Calculated properties

Crystal  System  Method  Remark  Segregation energy from a substitutional site in bulk NiSi2 (negative if bound) (most stable site) [eV]
Ni substituting for Si at the Σ5 (210)[001] symmetric tilt grain boundary in fluorite NiSi2  one antisite atom per 1.30 nm²  DFT (r2SCAN)  not checked against measurements  -0.21